DFT results

Calculations on the reaction Al(CH₃)₂* + ScBr₃* → Al(CH₃)₂Br* + ScBr₂* on the Al/Sc-terminated Al₃Sc(111) surface with rev-vdW-DF2 (remark: the saddle is only one stage's, and another may be higher; a lower path, on which other bonds change too, may exist; DFT didn't follow the whole path) yield a scandium-bromine distance in the activated complex (bond being broken) of 4.05 Å, a length of the forming Al-Br bond in the transition state of 2.39 Å, an abs(ν_imag) at the TS, rigid slab of 38 cm⁻¹, a q_Bader(ads) at the TS of -0.42 e and an E_ZPE(TS) − E_ZPE(IS) of -0.02 eV.